Relaxed structures from a DFT study of Ir on Si's site at the 30° Shockley partial in Si (Fd-3m)

They can include metastable forms and reference structures, such as a clean host or a free molecule. Learned potentials proposed many of the starting structures, and made any amorphous part.

The defect in the perfect supercell (IrSi575, net moment 1 μB), relaxed in r2SCAN:
576
Lattice="20.0042 -18.8602 0 20.0042 18.8602 0 0 0 15.3993" pbc="T T T"
Si 22.226 -15.717 -0.001
Si 22.23 -13.359 -0.001
Si 17.782 -12.575 -0.001
Si 24.453 -12.571 0
Si 11.114 -10.216 -0.001
Si 17.784 -10.217 -0.001
Si 13.337 -9.43 -0.001
Si 20.007 -9.43 -0.001
Si 26.683 -9.427 -0.001
Si 13.337 -7.073 0
Si 20.008 -7.073 -0.001
Si 8.89 -6.287 0
Si 15.56 -6.287 0
Si 8.889 -3.929 0
Si 15.559 -3.93 0
Si 4.442 -3.143 -0.001
Si 11.113 -3.144 0
Si 17.782 -3.144 0
Si 4.444 -0.786 -0.001
Si 11.113 -0.786 0.001
Si 17.782 -0.787 0.001
Si 6.666 0 0
Si 13.336 -0.001 0.001
Si 20.004 -0.001 0
Si 6.668 2.358 0
Si 13.336 2.356 0.003
Si 20.004 2.357 0.002
Si 8.89 3.143 0.001
Si 15.56 3.139 0.004
Si 22.226 3.144 0
Si 8.893 5.5 0.002
Si 15.561 5.496 0.008
Si 22.227 5.501 0.002
Si 11.115 6.284 0.005
Si 17.782 6.284 0.005
Si 24.449 6.288 0
Si 11.121 8.64 0.008
Si 17.783 8.641 0.006
Si 24.449 8.645 0.001
Si 13.358 9.369 0.039
Si 20.004 9.429 0.004
Si 26.672 9.431 -0.001
Si 13.355 11.702 0.023
Si 20.002 11.786 0.004
Si 26.671 11.788 0
Si 15.56 12.559 0.007
Si 22.225 12.573 0.002
Si 22.224 14.931 -0.001
Si 18.892 -15.718 1.923
Si 18.895 -13.36 1.923
Si 25.562 -13.359 1.925
Si 14.448 -12.575 1.923
Si 21.118 -12.573 1.924
Si 14.449 -10.217 1.923
Si 21.12 -10.216 1.923
Si 27.788 -10.216 1.926
Si 10.002 -9.43 1.924
Si 16.672 -9.431 1.924
Si 23.344 -9.429 1.923
Si 10.001 -7.072 1.925
Si 16.672 -7.073 1.924
Si 23.35 -7.072 1.919
Si 30.013 -7.075 1.923
Si 12.225 -6.287 1.925
Si 18.895 -6.287 1.924
Si 25.577 -6.285 1.916
Si 32.234 -6.301 1.924
Si 5.554 -3.929 1.924
Si 12.224 -3.93 1.925
Si 18.893 -3.93 1.925
Si 25.563 -3.929 1.92
Si 32.23 -3.944 1.902
Si 7.777 -3.143 1.925
Si 14.447 -3.144 1.925
Si 21.116 -3.144 1.924
Si 27.783 -3.142 1.919
Si 34.448 -3.15 1.917
Si 1.108 -0.787 1.923
Si 7.778 -0.786 1.925
Si 14.447 -0.787 1.926
Si 21.115 -0.786 1.925
Si 27.784 -0.785 1.919
Si 34.45 -0.791 1.919
Si 3.331 -0.001 1.924
Si 10.001 -0.001 1.926
Si 16.67 -0.002 1.927
Si 23.338 0.001 1.923
Si 30.008 -0.008 1.912
Si 36.672 -0.003 1.921
Si 3.333 2.357 1.924
Si 10.001 2.356 1.927
Si 16.671 2.355 1.93
Si 23.337 2.358 1.925
Si 30.008 2.352 1.916
Si 36.674 2.355 1.922
Si 5.556 3.143 1.925
Si 12.224 3.14 1.929
Si 18.893 3.142 1.928
Si 25.56 3.145 1.923
Si 32.229 3.141 1.92
Si 12.226 5.497 1.931
Si 18.893 5.499 1.93
Si 25.56 5.502 1.924
Si 32.229 5.499 1.922
Si 7.781 6.286 1.927
Si 14.456 6.259 1.946
Si 21.115 6.286 1.927
Si 27.783 6.288 1.923
Si 21.115 8.644 1.929
Si 27.783 8.646 1.924
Si 10.006 9.428 1.928
Si 16.675 9.422 1.935
Si 23.337 9.431 1.926
Si 16.673 11.78 1.937
Si 23.336 11.788 1.927
Si 18.894 12.571 1.93
Si 25.559 12.574 1.925
Si 18.886 14.928 1.921
Si 21.11 15.715 1.923
Si 14.465 8.607 1.962
Si 20.004 -16.503 3.848
Si 22.226 -15.717 3.849
Si 15.56 -13.36 3.847
Si 22.228 -13.36 3.849
Si 17.783 -12.574 3.848
Si 24.451 -12.573 3.85
Si 11.114 -10.216 3.848
Si 17.784 -10.216 3.848
Si 24.453 -10.216 3.85
Si 13.337 -9.43 3.849
Si 20.008 -9.43 3.848
Si 26.675 -9.43 3.85
Si 13.337 -7.073 3.849
Si 20.01 -7.073 3.847
Si 26.677 -7.073 3.847
Si 8.889 -6.287 3.85
Si 15.56 -6.287 3.849
Si 22.234 -6.287 3.845
Si 28.899 -6.288 3.846
Si 8.889 -3.929 3.85
Si 15.559 -3.93 3.85
Si 22.228 -3.93 3.848
Si 28.896 -3.931 3.842
Si 35.56 -3.932 3.845
Si 31.12 -3.15 3.83
Si 4.442 -3.143 3.849
Si 17.781 -3.144 3.85
Si 24.45 -3.144 3.846
Si 4.443 -0.786 3.849
Si 24.45 -0.786 3.846
Si 31.118 -0.791 3.838
Si 37.784 -0.788 3.847
Si -0.002 -0.001 3.848
Si 6.666 0 3.85
Si 26.672 0.001 3.845
Si 33.34 -0.002 3.843
Si 26.672 2.359 3.846
Si 33.34 2.356 3.845
Si 22.226 3.144 3.85
Si 28.896 3.142 3.842
Si 35.563 3.142 3.847
Si 28.896 5.5 3.845
Si 24.448 6.288 3.85
Si 31.118 6.287 3.847
Si 26.671 9.432 3.849
Si 22.223 14.931 3.849
Si 17.778 15.715 3.847
Si 11.112 -3.144 3.85
Si 11.112 -0.787 3.851
Si 17.781 -0.787 3.852
Si 13.335 -0.002 3.852
Si 20.004 0 3.85
Si 6.667 2.357 3.85
Si 13.336 2.355 3.854
Si 20.003 2.357 3.852
Si 8.89 3.143 3.851
Si 15.562 3.132 3.861
Si 8.892 5.5 3.852
Si 15.565 5.485 3.869
Si 22.226 5.502 3.852
Si 11.114 6.285 3.855
Si 17.783 6.283 3.857
Si 11.115 8.642 3.855
Si 17.785 8.641 3.86
Si 24.448 8.646 3.851
Si 13.338 9.424 3.864
Si 20.006 9.429 3.856
Si 13.339 11.781 3.86
Si 20.004 11.786 3.856
Si 26.669 11.789 3.85
Si 15.558 12.571 3.856
Si 22.226 12.574 3.853
Si 18.893 -15.717 5.773
Si 18.894 -13.359 5.774
Si 25.562 -13.359 5.775
Si 14.449 -12.573 5.772
Si 21.117 -12.573 5.774
Si 14.45 -10.216 5.773
Si 21.118 -10.216 5.774
Si 27.786 -10.215 5.776
Si 10.003 -9.43 5.773
Si 16.673 -9.431 5.774
Si 23.341 -9.43 5.774
Si 10.002 -7.072 5.774
Si 16.674 -7.073 5.773
Si 23.341 -7.072 5.772
Si 30.007 -7.072 5.773
Si 12.225 -6.287 5.774
Si 18.897 -6.288 5.773
Si 25.563 -6.286 5.771
Si 32.228 -6.286 5.783
Si 5.554 -3.929 5.774
Si 12.224 -3.93 5.775
Si 18.893 -3.931 5.774
Si 25.562 -3.929 5.77
Si 32.227 -3.93 5.761
Si 7.777 -3.143 5.775
Si 14.447 -3.144 5.775
Si 21.115 -3.144 5.772
Si 27.785 -3.143 5.767
Si 34.45 -3.144 5.77
Si 1.109 -0.786 5.773
Si 7.778 -0.786 5.775
Si 14.447 -0.787 5.777
Si 21.116 -0.787 5.774
Si 27.784 -0.785 5.769
Si 34.45 -0.787 5.769
Si 3.332 0 5.774
Si 10.001 0 5.776
Si 16.671 -0.004 5.78
Si 23.338 0 5.771
Si 30.006 0 5.762
Si 36.673 -0.001 5.772
Si 3.334 2.358 5.774
Si 10.002 2.357 5.777
Si 16.672 2.353 5.785
Si 23.338 2.358 5.773
Si 30.006 2.358 5.767
Si 36.674 2.357 5.772
Si 5.556 3.144 5.775
Si 12.224 3.143 5.779
Si 18.893 3.142 5.779
Si 25.56 3.146 5.771
Si 32.229 3.144 5.77
Si 12.225 5.5 5.78
Si 18.893 5.5 5.782
Si 25.561 5.503 5.773
Si 32.23 5.501 5.771
Si 7.781 6.287 5.777
Si 14.447 6.286 5.785
Si 21.115 6.287 5.779
Si 27.783 6.29 5.769
Si 14.447 8.644 5.791
Si 21.115 8.645 5.781
Si 27.783 8.647 5.772
Si 10.004 9.43 5.779
Si 16.669 9.43 5.782
Si 23.337 9.431 5.777
Si 16.667 11.787 5.784
Si 23.334 11.788 5.779
Si 18.89 12.573 5.78
Si 25.558 12.574 5.777
Si 18.89 14.931 5.774
Si 21.113 15.717 5.774
Si 20.004 -16.503 7.698
Si 22.227 -15.716 7.699
Si 15.56 -13.359 7.698
Si 22.228 -13.359 7.699
Si 17.783 -12.573 7.699
Si 24.451 -12.573 7.7
Si 11.115 -10.215 7.698
Si 17.784 -10.216 7.699
Si 24.453 -10.215 7.7
Si 13.338 -9.43 7.698
Si 20.008 -9.43 7.699
Si 26.675 -9.429 7.701
Si 13.338 -7.073 7.699
Si 20.007 -7.073 7.699
Si 26.674 -7.071 7.696
Si 8.89 -6.286 7.699
Si 15.561 -6.288 7.699
Si 22.23 -6.286 7.698
Si 28.895 -6.284 7.696
Si 8.889 -3.929 7.7
Si 15.559 -3.93 7.7
Si 22.227 -3.929 7.697
Si 28.894 -3.927 7.693
Si 35.56 -3.928 7.697
Si 4.443 -3.143 7.7
Si 11.113 -3.143 7.7
Si 17.783 -3.146 7.7
Si 24.448 -3.142 7.693
Si 31.116 -3.139 7.683
Si 4.444 -0.786 7.7
Si 11.113 -0.786 7.701
Si 17.783 -0.79 7.702
Si 24.448 -0.785 7.695
Si 31.116 -0.781 7.688
Si 37.784 -0.786 7.697
Si -0.001 0 7.698
Si 6.667 0 7.7
Si 13.336 0 7.702
Si 20.005 -0.001 7.7
Si 26.67 0.004 7.692
Si 33.339 0.002 7.693
Si 6.668 2.358 7.7
Si 13.336 2.358 7.704
Si 20.005 2.356 7.702
Si 26.671 2.361 7.695
Si 33.34 2.359 7.695
Si 8.89 3.144 7.702
Si 15.557 3.146 7.707
Si 22.227 3.143 7.7
Si 35.563 3.144 7.697
Si 28.892 3.152 7.688
Si 8.892 5.502 7.702
Si 15.556 5.506 7.713
Si 22.228 5.501 7.702
Si 28.894 5.507 7.693
Si 11.114 6.288 7.705
Si 17.78 6.288 7.707
Si 24.45 6.288 7.699
Si 31.118 6.288 7.696
Si 11.113 8.646 7.706
Si 17.778 8.646 7.709
Si 24.45 8.645 7.701
Si 13.334 9.435 7.716
Si 20.001 9.431 7.706
Si 26.673 9.431 7.699
Si 13.332 11.791 7.715
Si 19.994 11.788 7.709
Si 26.672 11.788 7.7
Si 15.553 12.575 7.708
Si 22.22 12.574 7.705
Si 22.224 14.931 7.7
Si 17.779 15.717 7.698
Si 18.893 -15.716 9.623
Si 18.895 -13.359 9.624
Si 25.563 -13.358 9.625
Si 14.449 -12.573 9.623
Si 21.118 -12.572 9.625
Si 14.449 -10.216 9.623
Si 21.12 -10.215 9.625
Si 27.788 -10.213 9.626
Si 10.003 -9.43 9.623
Si 16.672 -9.43 9.624
Si 23.344 -9.428 9.626
Si 10.002 -7.072 9.624
Si 16.672 -7.073 9.624
Si 23.344 -7.071 9.624
Si 30.005 -7.066 9.622
Si 12.225 -6.287 9.624
Si 18.896 -6.288 9.624
Si 25.567 -6.283 9.622
Si 32.221 -6.273 9.647
Si 5.555 -3.929 9.624
Si 12.225 -3.93 9.624
Si 18.894 -3.931 9.625
Si 25.558 -3.926 9.618
Si 32.223 -3.918 9.61
Si 7.778 -3.143 9.625
Si 14.447 -3.144 9.625
Si 21.116 -3.144 9.623
Si 27.776 -3.136 9.613
Si 34.448 -3.141 9.62
Si 1.109 -0.786 9.624
Si 7.779 -0.785 9.625
Si 14.447 -0.787 9.626
Si 21.116 -0.787 9.624
Si 27.78 -0.779 9.616
Si 34.45 -0.784 9.619
Si 3.332 0 9.624
Si 10.001 0.001 9.626
Si 16.67 -0.002 9.626
Si 23.338 0 9.622
Si 29.997 0.02 9.602
Si 36.673 0.001 9.622
Si 3.334 2.358 9.624
Si 10.002 2.359 9.627
Si 16.671 2.356 9.628
Si 23.338 2.358 9.624
Si 30.002 2.372 9.612
Si 36.675 2.358 9.622
Si 5.557 3.145 9.625
Si 12.225 3.145 9.628
Si 18.893 3.143 9.627
Si 25.561 3.145 9.621
Si 32.228 3.145 9.62
Si 12.225 5.503 9.63
Si 18.893 5.5 9.629
Si 25.561 5.502 9.624
Si 32.23 5.502 9.622
Si 7.781 6.289 9.627
Si 14.443 6.297 9.64
Si 21.116 6.287 9.626
Si 27.784 6.288 9.622
Si 21.115 8.644 9.628
Si 27.784 8.645 9.624
Si 14.44 8.662 9.648
Si 10.005 9.436 9.631
Si 16.665 9.432 9.636
Si 23.337 9.431 9.626
Si 16.648 11.788 9.641
Si 23.336 11.788 9.626
Si 18.878 12.574 9.636
Si 25.559 12.574 9.625
Si 18.888 14.931 9.625
Si 21.112 15.716 9.625
Si 20.004 -16.502 11.549
Si 22.227 -15.715 11.549
Si 15.56 -13.358 11.548
Si 22.23 -13.358 11.55
Si 17.783 -12.573 11.549
Si 11.114 -10.215 11.548
Si 17.784 -10.216 11.549
Si 13.337 -9.43 11.548
Si 20.007 -9.43 11.549
Si 13.337 -7.073 11.549
Si 20.008 -7.073 11.549
Si 26.683 -7.067 11.549
Si 8.89 -6.287 11.549
Si 15.56 -6.287 11.549
Si 22.232 -6.286 11.549
Si 28.912 -6.271 11.549
Si 8.89 -3.929 11.549
Si 15.559 -3.93 11.55
Si 22.228 -3.929 11.548
Si 28.887 -3.916 11.536
Si 35.559 -3.927 11.546
Si 4.443 -3.143 11.549
Si 11.113 -3.144 11.549
Si 17.782 -3.145 11.549
Si 24.45 -3.142 11.546
Si 31.093 -3.099 11.504
Si 4.444 -0.785 11.549
Si 24.449 -0.785 11.547
Si 37.783 -0.786 11.547
Si 31.106 -0.75 11.526
Si -0.002 0 11.549
Si 6.667 0.001 11.55
Si 20.004 -0.001 11.549
Si 26.671 0.003 11.544
Si 33.337 0.002 11.542
Si 26.671 2.36 11.546
Si 33.341 2.36 11.545
Si 22.227 3.144 11.549
Si 28.894 3.146 11.544
Si 35.563 3.144 11.547
Si 28.895 5.503 11.547
Si 24.449 6.288 11.549
Si 31.118 6.287 11.547
Si 26.672 9.431 11.549
Si 26.671 11.788 11.549
Si 22.224 14.931 11.549
Si 17.778 15.717 11.548
Si 24.454 -12.57 11.551
Si 24.458 -10.212 11.551
Si 26.683 -9.423 11.552
Si 11.113 -0.786 11.55
Si 17.782 -0.787 11.55
Si 13.336 -0.001 11.551
Si 6.668 2.359 11.55
Si 13.336 2.357 11.552
Si 20.004 2.357 11.551
Si 8.891 3.145 11.552
Si 15.559 3.141 11.552
Si 8.893 5.504 11.552
Si 15.56 5.498 11.556
Si 22.227 5.501 11.551
Si 11.115 6.29 11.555
Si 17.782 6.286 11.554
Si 11.117 8.648 11.556
Si 17.781 8.643 11.556
Si 24.449 8.645 11.55
Si 20.003 9.43 11.553
Si 13.326 9.457 11.586
Si 13.27 11.836 11.632
Si 20.001 11.787 11.553
Si 15.531 12.58 11.579
Si 22.224 12.574 11.55
Si 32.176 -3.956 13.389
Si 18.89 -15.721 13.473
Si 18.893 -13.362 13.473
Si 25.57 -13.351 13.475
Si 14.448 -12.574 13.473
Si 21.116 -12.575 13.474
Si 14.449 -10.216 13.473
Si 21.119 -10.217 13.474
Si 27.805 -10.196 13.476
Si 10.002 -9.43 13.473
Si 16.672 -9.43 13.474
Si 23.343 -9.429 13.474
Si 10.002 -7.072 13.474
Si 16.672 -7.073 13.474
Si 23.345 -7.072 13.473
Si 30.105 -7.017 13.451
Si 12.225 -6.287 13.474
Si 18.895 -6.287 13.474
Si 25.569 -6.284 13.471
Si 5.555 -3.929 13.474
Si 12.224 -3.929 13.474
Si 18.894 -3.93 13.474
Si 25.561 -3.927 13.471
Si 34.426 -3.171 13.463
Si 7.778 -3.143 13.474
Si 14.447 -3.144 13.475
Si 21.116 -3.143 13.473
Si 27.782 -3.14 13.467
Si 1.11 -0.785 13.473
Si 7.779 -0.786 13.474
Si 14.447 -0.787 13.475
Si 21.116 -0.786 13.474
Si 27.781 -0.783 13.469
Si 34.437 -0.8 13.468
Si 3.333 0.002 13.474
Si 10.001 0 13.475
Si 16.67 -0.002 13.475
Si 23.338 0.001 13.472
Si 30.003 0.003 13.466
Si 36.665 -0.011 13.471
Si 3.336 2.361 13.474
Si 10.002 2.357 13.476
Si 16.671 2.355 13.477
Si 23.338 2.358 13.474
Si 30.005 2.36 13.471
Si 36.669 2.351 13.472
Si 5.56 3.149 13.475
Si 12.225 3.143 13.477
Si 18.893 3.142 13.476
Si 25.56 3.145 13.472
Si 32.228 3.143 13.47
Si 12.226 5.501 13.479
Si 18.893 5.5 13.478
Si 25.561 5.502 13.474
Si 32.229 5.501 13.472
Si 7.792 6.3 13.477
Si 14.45 6.282 13.481
Si 21.115 6.287 13.476
Si 27.783 6.288 13.472
Si 14.451 8.638 13.488
Si 21.115 8.644 13.477
Si 27.783 8.645 13.474
Si 16.671 9.427 13.481
Si 23.337 9.43 13.475
Si 10.037 9.463 13.481
Si 16.668 11.784 13.482
Si 23.336 11.788 13.475
Si 18.89 12.572 13.478
Si 25.559 12.574 13.474
Si 18.888 14.929 13.473
Si 21.111 15.717 13.474
Ir 32.28 -6.259 13.567
Si 20.003 -16.505 15.397
Si 15.559 -13.361 15.397
Si 24.457 -10.213 15.398
Si 26.695 -7.071 15.386
Si 22.231 -6.286 15.397
Si 28.931 -6.278 15.387
Si 22.228 -3.929 15.398
Si 28.893 -3.925 15.393
Si 35.546 -3.944 15.39
Si 31.118 -3.167 15.371
Si 24.45 -3.142 15.396
Si 24.449 -0.785 15.397
Si 31.12 -0.798 15.382
Si 37.78 -0.792 15.395
Si 26.671 0.002 15.395
Si 33.338 -0.005 15.393
Si 26.671 2.359 15.397
Si 33.339 2.354 15.394
Si 28.894 3.145 15.395
Si 35.562 3.141 15.396
Si 28.895 5.503 15.397
Si 31.118 6.287 15.397
Si 17.767 15.709 15.395
Si 19.999 18.857 15.397
